formula; space group; case; method; remark; result
monoclinic ZrO2; P21/c; Ir on Zr's site, charge +3, spin 2, about C1 symmetry; DD-PBE0 on HSE06 geometries; -; "N↑ − N↓ summed over all Ir atoms 1.60 electrons; N↑ − N↓ summed over all O atoms 2.41 electrons; N↑ − N↓ summed over all Zr atoms -0.01 electrons"
a C dangling bond (backed by three Si) with Sb in place of the C near the interface of SiO2 on the polar faces of 4H-SiC; -; 1.0 Å into the 4H-SiC from interface 2, the C face, (000-1), of 4H-SiC against SiO2; hybrid DFT (HSE06); "one site in one model; one charge is only metastable; its depth differs with its charge; this method missed its lab check"; +2/+1 trap level above the valence band edge of 4H-SiC -0.11 eV
an O vacancy with added S near the interface of amorphous HfO2 on amorphous InGaZnO4; -; 5.7 Å into the amorphous HfO2 from interface 1; hybrid DFT (HSE06); "one site in one model; a lower structure may be missing; the defect moves or rebonds away from this site; includes a wider rearrangement of the stack; its depth differs with its charge; not checked against measurements"; binding energy with respect to atomic S (positive = exothermic binding), q = +2 → +2 2.21 eV
bond cleavage in WOCl4* forming WCl4* + O* on Si-terminated tetragonal WSi2(112) after preadsorption of 12.1 O atoms nm⁻²; -; 1.24 nm² cell; harmonic transition-state theory on optB88-vdW//rev-vdW-DF2; "the same calculation in rev-vdW-DF2 missed its lab check on clean surfaces' barriers; the barrier may be far too high, as the path may not begin at the reactant's lowest pose; the surface itself rearranges; the layer rearranges into a higher form than its reference, and a lower one may exist; may include a further rebuilding of the surface; may be too fast, as any rise to the separated fragments isn't counted"; decadic logarithm of the reactive sticking coefficient at 300 °C in the absence of blocking by the layer -12.6